Calculations on Hf2TiCN2 in Pm with DFT-PBEsol yield an average Ti-site bond length (6 nearest neighbors) of 2.212 angstrom.

With DFT (LDA), we obtain for Hf3TiSe8 in C2/m an average Ti-site bond length (6 nearest neighbors) of 2.529 angstrom.

Calculations on TiPt₂Se₄Te₂ in C2/m, monoclinic with DFT-PBEsol yield an average Ti-site bond length (6 nearest neighbors) of 2.630 angstrom.

Calculations on RuPdTi2Ge4 in Pm with DFT-PBEsol yield an average Ti-site bond length (6 nearest neighbors) of 2.620 angstrom.

Calculations on SnTiS₂Se₂ in P2/m, monoclinic with PBE+D3(BJ) yield an average Ti-site bond length (6 nearest neighbors) of 2.530 angstrom.